Q: What does PBE give for a neutral Se-site vacancy (V_Se) in Ag2AlGaSe4 (I-4, No. 82) (40-atom cell)?
A: The average displacement of first-nearest-neighbor atoms away from the defect site is 0.059 angstrom and the maximum host-atom displacement is 0.819 angstrom.

Q: What does PBEsol give for a neutral N-site vacancy (V_N) (next to 3 Ti and 3 Zr) in ZrTi2N3 (P-3m1, No. 164) (24-atom cell)?
A: The average displacement of first-nearest-neighbor atoms away from the defect site is 0.051 angstrom and the maximum host-atom displacement is 0.079 angstrom.

Task: estimate the PBEsol result for a neutral Ta-site vacancy (V_Ta) in CrTaO4 (Cmmm, No. 65) (24-atom cell).
Answer: average displacement of first-nearest-neighbor atoms away from the defect site 0.206 angstrom and maximum host-atom displacement 0.250 angstrom

Task: estimate the r2SCAN result for a neutral Y-site vacancy (V_Y) (site 1 of 2) in Y2TaNbO8 (C2, No. 5) (24-atom cell).
Answer: average displacement of first-nearest-neighbor atoms away from the defect site 0.163 angstrom and maximum host-atom displacement 0.317 angstrom

Q: What does PBE+D3(BJ) give for neutral S on the Mo site (S_Mo) (next to 6 Se) in MoSSe (P-6m2, No. 187) (24-atom cell)?
A: The average displacement of first-nearest-neighbor atoms away from the defect site is 0.039 angstrom and the maximum host-atom displacement is 0.095 angstrom.

Task: estimate the r2SCAN result for a neutral Ba-site vacancy (V_Ba) in Ba2LaTaO6 (R-3, No. 148) (30-atom cell).
Answer: average displacement of first-nearest-neighbor atoms away from the defect site 0.181 angstrom and maximum host-atom displacement 0.186 angstrom

Task: estimate the r2SCAN result for neutral Hf on the Zr site (Hf_Zr) in ordered Hf0.5Zr0.5O2 (P-4m2, No. 115) (24-atom cell).
Answer: average displacement of first-nearest-neighbor atoms away from the defect site -0.023 angstrom and maximum host-atom displacement 0.024 angstrom

Q: What does r2SCAN give for a neutral Sr-site vacancy (V_Sr) in C15 SrPt2 (24-atom cell)?
A: The average displacement of first-nearest-neighbor atoms away from the defect site is -0.045 angstrom and the maximum host-atom displacement is 0.341 angstrom.

Task: estimate the r2SCAN result for a neutral Ti vacancy in MgTiO3 (C2/m) (30-atom cell).
Answer: average displacement of first-nearest-neighbor atoms away from the defect site 0.213 angstrom and maximum host-atom displacement 0.624 angstrom

Task: estimate the PBEsol result for a neutral O-site vacancy (V_O) (next to 3 Cd and 3 Zn) in MgCdZnO3 (P3m1, No. 156) (24-atom cell).
Answer: average displacement of first-nearest-neighbor atoms away from the defect site -0.041 angstrom and maximum host-atom displacement 0.153 angstrom

Task: estimate the PBEsol result for a neutral N vacancy (next to 4 Sc and 2 Y) in YSc2N3 (P4/mmm) (48-atom cell).
Answer: average displacement of first-nearest-neighbor atoms away from the defect site 0.087 angstrom and maximum host-atom displacement 0.105 angstrom

Task: estimate the PBEsol result for a neutral Nb-site vacancy (V_Nb) in β-Nb2N (27-atom cell).
Answer: average displacement of first-nearest-neighbor atoms away from the defect site 0.039 angstrom and maximum host-atom displacement 0.122 angstrom

Task: estimate the PBEsol result for a neutral O vacancy (next to 2 Ta and 1 V) in TaVO4 (Cmmm) (24-atom cell).
Answer: average displacement of first-nearest-neighbor atoms away from the defect site -0.068 angstrom and maximum host-atom displacement 0.106 angstrom

Task: estimate the PBE+D3(BJ) result for a neutral Bi vacancy (site 2 of 3) in BiTe (P-3m1) (36-atom cell).
Answer: average displacement of first-nearest-neighbor atoms away from the defect site -0.066 angstrom and maximum host-atom displacement 0.215 angstrom

Q: What does r2SCAN give for a neutral Ta vacancy (next to 8 W) in Ta2W (P4/mmm) (24-atom cell)?
A: The average displacement of first-nearest-neighbor atoms away from the defect site is -0.040 angstrom and the maximum host-atom displacement is 0.041 angstrom.

Task: estimate the r2SCAN result for a neutral Al vacancy (next to 8 Al, 1 Mo and 3 Ti) in TiMoAl6 (C2/m) (24-atom cell).
Answer: average displacement of first-nearest-neighbor atoms away from the defect site -0.038 angstrom and maximum host-atom displacement 0.160 angstrom